Calculated properties

trigonal Ga2O(CN2)2 (space group P-3c1, No. 165); r2SCAN+rVV10; formation energy per atom -0.4 eV atom⁻¹
trigonal Ti2Co6NiSi3 (space group P-3m1, No. 164); r²SCAN; formation energy per atom -0.5 eV atom⁻¹